First-principles data

| Formula | Space group | Method | Remark | Highest magnetic moment on any atom [μ_B] | Magnetisation μ$_{0M}$ [T] | Magnetic energy difference ΔE = E$_{other}$ − E$_{FM}$ (lowest-energy other order) [meV per magnetic atom] |
|---|---|---|---|---|---|---|
| triclinic Co$_{4}$I$_{3}$Br$_{9}$ | P1, No. 1 | r²SCAN+rVV10 | the magnetic order is undecided | 2.58 | 0.30 | -1 |